First-principles data

| crystal | case | theory | remark | result |
|---|---|---|---|---|
| α-cristobalite SiO2(101) with 4.9 NH2 per nm² | reaction N-H* + AlMe2(OiPr) → N-AlMe(OiPr)* + CH4 (first ligand exchange), 1.63 nm² cell | rev-vdW-DF2//r2SCAN+rVV10 | r2SCAN+rVV10 missed its lab check on barriers; the surface is metastable, as it has a lower form | barrier height referenced to the adsorbed state 1.31 eV; transition-state energy relative to the separated reactants -0.15 eV; activation energy of the reverse reaction starting from the adsorbed products 2.05 eV |
| H-covered Si(001)-2×1, strained by −3.0% in its plane | reaction Si3H8(g) + H* → SiH3* + Si2H6(g) (exchange with a surface group; the molecule's Si atom gives one of its own H atoms to the leaving group, and takes the surface's) at a surface Si atom, 2.22 nm² cell | ωB97M-V//r2SCAN+rVV10 | not checked against measurements; a higher saddle may lie on the way; a lower path may exist | barrier height referenced to the adsorbed state 2.02 eV; transition-state energy relative to the separated reactants 1.46 eV; activation energy of the reverse reaction starting from the adsorbed products 2.12 eV; overall reaction barrier, maximum energy rise from any state to a subsequent state, including product desorption 2.02 eV |